When interstitial Mg in C [Fd-3m] (charge +2, no free-carrier scattering, 1e20 defects/cm³) is calculated with r2SCAN + T-matrix and Boltzmann transport (remark: this method missed its lab check on dopants that give free carriers), the relative decrease in lattice thermal conductivity κ_L at room temperature is 76 % and the additional thermal resistivity at room temperature is 1.3 m K/kW.
We ran rev-vdW-DF2//r2SCAN+rVV10 on the reaction Ru* + 2 HCl(g) + 3 CO(g) → RuCl2(CO)3(g) + H2(g) at the added Ru atom (originally bonded to 3 Ru) on Ru(0001) with a single adatom (surface unit cell of 1.57 nm²) (remark: not checked against measurements; its electronic state is in doubt) and found that its overall reaction energy per removed atom is -3.96 eV.
We ran DFT-r2SCAN on a Mo dopant on a Ti site in cubic titanium nitride (TiN) [Fm-3m, no. 225] and found that its Bader charge on Mo is 1.46 e, its μ(Mo) is 0.0 Bohr magnetons, its relaxation volume is 1.0 Å3 and its closest Mo-N contact is 2.17 angstrom.
We ran DFT-PBEsol on randomly placed Si atoms on Mo sites in Mo [Im-3m] (12.0 per 100 lattice sites) and found that its volumetric mass density is 9.81 g cm⁻³ and its volume change relative to the perfect crystal with the same number of lattice sites (uncertainty at least 0.5 percentage points) is -2.3 %.
When an O atom (bonded to 3 In and 1 Zn; 3.70 Å from the defect) at interstitial H (charge -1; as H on metal; nearest metals In at 2.0 Å, In at 2.0 Å, Zn at 2.4 Å, Zn at 2.8 Å and In at 3.6 Å) in amorphous In-Ga-Zn oxide (In:Ga:Zn = 5:1:3) is calculated with DFT-r2SCAN (remark: not checked against measurements; a learned potential made the glass; usually not the lowest form at this charge; without the cell's charged background, about 0.2 eV higher per unit of positive charge; with the core hole its sign may differ), the initial-state ΔBE(O 1s) vs. the O mean in the defect-free film is -0.28 eV and the initial-state contribution to the O 1s binding energy shift, referenced to the same atom with no defect present is 0.09 eV.
When an F atom (bonded to C; F-C 1.35 Å; one of 3 alike) of intact adsorbed hexafluoroacetylacetone (enol) on bare, unpassivated (001) surface of the C54 polymorph of TiSi₂ (coverage = 0.64/nm2) is calculated with RPBE ΔSCF on r2SCAN+rVV10 geometries (remark: not checked against measurements; the thin slab distorts; the surface is metastable, as it has a lower form), the core-level F 1s binding-energy shift (relative to F bonded to C in gaseous Hhfac, 1.32 Å from its heavy neighbour, after adding the adsorbate-free surface's work function) is -2.53 eV.
We ran ωB97M-V//ωB97X-D3(BJ) on the gas-phase dissociation RuOCl⁺ → RuCl⁺ + O (remark: not checked against measurements) and found that its ΔE of dissociation at 0 K is 3.64 eV.
When the gas-phase dissociative electron attachment e⁻ + guan → (CH3)2CHNC(N(CH3)2)NC(CH3)2 + H⁻ (parent molecule: the neutral radical of the N,N'-diisopropyl-2-dimethylamidoguanidinato ligand) is calculated with B2GP-PLYP-D3(BJ)//ωB97X-D3(BJ) (remark: not checked against measurements), the thermodynamic energy threshold E_thr at 0 K is 0.43 eV.
When a Ga atom (bonded to 4 O; 3.41 Å from the defect) at an O vacancy holding one H (charge -1; as H on metal; the missing O was bonded to 1 In and 2 Zn; nearest metals Zn at 1.9 Å, In at 2.4 Å, Zn at 2.8 Å, Ga at 3.2 Å and Ga at 3.4 Å) in a-InGaZnO₄ at a low density of 5.24 g/cm³ is calculated with DFT-r2SCAN (remark: not checked against measurements; a learned potential made the glass; metals trap two of the electrons, and in HSE06 such forms are almost never as stable as charge +1; without the cell's charged background, about 0.2 eV higher per unit of positive charge; with the core hole its sign may differ), the initial-state ΔBE(Ga 1s) vs. the Ga mean in the defect-free film is 0.03 eV and the initial-state contribution to the Ga 1s binding energy shift, referenced to the same atom with no defect present is 0.38 eV.
When interstitial Co in anatase titanium dioxide [I4₁/amd, no. 141] is calculated with DD-RSH-CAM, the shortest Co–O bond length, q = +5 is 1.77 angstrom, the shortest Co–O bond length, q = +4 is 1.81 angstrom, the shortest Co–O bond length, q = +3 is 1.84 angstrom, the shortest Co–O bond length, q = +2 is 1.94 angstrom and the shortest Co–O bond length, q = +1 is 1.95 angstrom.
When the reaction IrCp(CO)2* → Ir(CO)2* + (Cp)* on Ir(111) is calculated with RPBE//rev-vdW-DF2, the energy barrier for the surface reaction from the adsorbed initial state is 0.43 eV and the transition-state energy referenced to the vapour-phase reactant is -0.93 eV.
When the reaction Si-O + CH3OH → Si-OCH3 + H-O of one molecule with one Si-O bond in OSG network (SiCOH) of composition Si₂₇C₁₈O₄₅H₅₄ with 1.5 silicon atoms per CH3 group (one 1.63 Å bond screened for low saddle-point and product energies, nearest neighbours 4 O for the attacked Si and 2 Si for the leaving O, whose bond angle is 126°) is calculated with r2SCAN+rVV10 (remark: barely checked against measurements; the glass is a bond-switching model; probably about 0.2 eV too low, to judge by coupled cluster on molecules), the ΔE‡ (relative to the separated gas molecule and glass) is 0.70 eV and the E_act with respect to the molecule's most favorable state next to the bond is 1.28 eV.
When the gas-phase dissociative electron attachment e⁻ + SnH(vinyl) → Sn(vinyl)⁻ + H is calculated with PBE0-D3(BJ)//ωB97X-D3(BJ) (remark: not checked against measurements), the thermodynamic energy threshold E_thr at 0 K is 1.41 eV.
We ran r2SCAN+rVV10 on HCl adsorbed on the hydroxylated (1-102) surface of α-Al₂O₃ carrying 4.1 terminal and 4.1 bridging OH per nm² (coverage 0.82 per nm², reacted: split into Cl (on Al) and H (on O), 1 Cl-H bond opened) (remark: not checked against measurements) and found that its reactive adsorption energy from the gas (negative if exothermic) is -2.12 eV.
We ran DFT (LDA) on wurtzite AlN with In on 8.33% of the cation sites ((0001) film at -2% biaxial strain, one quasi-random Al44In4N48 cell, lowest unconstrained path found for polarization reversal in 48 formula units) (remark: not checked against measurements) and found that its polarization switching barrier is 103.5 meV per formula unit.
When electron-impact ionization of [InBr₃]2(g) with fragmentation (ion: InBr₃⁺, neutral: InBr₃, outgoing electrons: 2) is calculated with ωB97M-V//ωB97X-D3(BJ) (remark: not checked against measurements), the thermodynamic energy threshold E_thr at 0 K is 11.36 eV.